According to r2SCAN, Mn5Ge (space group Cmmm) has an E_form of -0.09 eV atom⁻¹.
According to r²SCAN with hybrid band edges, a film of a-Zn0.6Ba0.4O on GaN (remark: a learned potential made the glass) has a hole injection barrier of 0.292 eV.
According to r²SCAN+rVV10, ZnSe (110) grown on HgF2 (110) has a W_sep of 1.40 J m⁻², a shortest interfacial contact distance of 1.92 Å and an interface dipole of 0.0997 eV.
At the HSE06 + SOC level, an In0.6875Ga0.3125As/Cd0.0625Mg0.9375Se heterostructure on a (110) Cd0.0625Mg0.9375Se substrate shows a valence-band edge of In0.6875Ga0.3125As above that of Cd0.0625Mg0.9375Se of 1.79 eV, a theoretical band gap Eg of In0.6875Ga0.3125As of 0.463 eV and a theoretical band gap Eg of Cd0.0625Mg0.9375Se of 3.33 eV.
At the a dielectric-dependent hybrid + SOC level, a β-Ga2O3/β-Al1.5In0.5O3 heterostructure on a (010) β-Ga2O3 substrate shows a conduction-band edge of β-Al1.5In0.5O3 above that of β-Ga2O3 of 0.812 eV, a theoretical band gap Eg of β-Ga2O3 of 5.04 eV and a theoretical band gap Eg of β-Al1.5In0.5O3 of 6.08 eV.
According to r²SCAN+rVV10, BaHfN2 (001) grown on GaAs (110), fit 2 has a W_sep of 0.408 J m⁻², a shortest interfacial contact distance of 3.46 Å and an interface dipole of -1.95 eV.
According to HSE06 + SOC, an In0.5625Ga0.4375As/In0.875Al0.125As heterostructure on a (001) In0.625Al0.375As substrate has a conduction-band edge of In0.875Al0.125As above that of In0.5625Ga0.4375As of 0.0410 eV, a valence-band edge of In0.5625Ga0.4375As above that of In0.875Al0.125As of 0.0112 eV, a theoretical band gap Eg of In0.5625Ga0.4375As of 0.540 eV and a theoretical band gap Eg of In0.875Al0.125As of 0.592 eV.
According to r²SCAN with HSE06 band edges, a NiGe/GaAs (001) stack (remark: this method failed a lab check: a barrier's change between two contacts on one III–V crystal; this method failed a lab check: a barrier's change between two nitrides or other such compounds on Si or Ge) has an electron injection barrier of 0.670 eV and a hole injection barrier of 0.555 eV.
At the r²SCAN+rVV10 with HSE06 band edges level, GaAs (110) on a ZnSiAs2 (110) substrate shows a valence-band edge of GaAs above that of ZnSiAs2 of 0.167 eV and a conduction-band edge of GaAs above that of ZnSiAs2 of -0.221 eV.
According to r²SCAN+rVV10 with HSE06 band edges, Cmcm La3TaO7(100) on Pnma MoO3(100) has a valence-band edge of La3TaO7 above that of MoO3 of 2.21 eV and a conduction-band edge of La3TaO7 above that of MoO3 of 3.94 eV.
According to r²SCAN+rVV10 with HSE06 band edges, RbSmO2 (10-14) on a CuGaSe2 (101) substrate, fit 2 (remark: 4f levels left out) has a valence-band edge of RbSmO2 above that of CuGaSe2 of -0.696 eV and a conduction-band edge of RbSmO2 above that of CuGaSe2 of 2.82 eV.
According to r²SCAN+rVV10, NbP (101) grown on Au (111), fit 3 has a W_sep of 2.58 J m⁻², a shortest interfacial contact distance of 2.40 Å and a contact potential difference Φ(NbP) − Φ(Au) of -0.742 eV.